Simulation summary

Within B3LYP-D4/C-PCM with no outer waters, the [Zn(C4H13N3)(H2O)3]2+ cation in aqueous media (octahedral, singlet, ligand bound by 3 amine N; ligand, in any protonation state: diethylenetriamine) is found to have a shortest bond length from Zn to the ligand's amine N of 2.130 Å, a longest bond length from Zn to the ligand's amine N of 2.159 Å, a shortest bond length from Zn to water of 2.165 Å and a longest bond length from Zn to water of 2.302 Å.